DFT results

B4 ZnO
functional: B1WC
theoretical band gap: 2.21 eV
measured: band gap 3.3 eV (298 K)